{"compound": "sulfur on Ru sites in the RuAl(110) / N-terminated TiN(111) coincidence interface", "system": "most stable site, solute coverage 1 atom per 1.64 nm², 13:21 coincidence cell, 11.3° rotation, TiN strained 1.7% and -1.2%", "method": "DFT-r2SCAN", "remark": "an idealized interface, with no sites tried inside the TiN", "shortest S-Al distance from the solute [Å]": 2.27, "shortest S-Ru distance from the solute [Å]": 2.43, "shortest S-N distance from the solute [Å]": 2.67, "Bader charge of the S solute [e]": -1.18, "Voronoi volume of the S solute [Å³]": 12.9}